Computed values

Compound, Functional, Lowest q = 0 optical phonon frequency ν_opt (minus sign if imaginary) [1/cm]
cubic PTO, CHGNet 0.3.0 (machine-learned potential), -225.7